First-principles data

Q: What does MACE-MPA-0 (machine-learned potential) give for Al₂YLaO₆ [R32, rhombohedral] (+1% biaxial strain in the (0001) plane)?
A: The energy relative to the unstrained cell is 2.966 meV/atom and the mean in-plane stress, positive in tension is 4.338 GPa.

Task: estimate the MACE-MPA-0+D3(BJ) (machine-learned potential) result for an atomically thin sheet of PtSnS₂Se₂ (+0.5% uniaxial strain in its plane, at right angles to a shortest lattice vector).
Answer: energy relative to the unstrained cell 0.200 meV/atom and uniaxial stress, positive in tension 0.329 N/m